At the r²SCAN level, orthorhombic SrCuYS3 (space group Cmcm, No. 63) shows an E_form of -2.0 eV/atom.